Computed values

Formula & Symmetry & Method & D(E) averaged from about 0.2 eV below to about 0.2 eV above E$_{F}$ [states/eV per atom] \\
\hline
intermetallic MgLa$_{2}$Zn$_{3}$ & P4/mmm, No. 123 & SCAN+rVV10 & 0.763 \\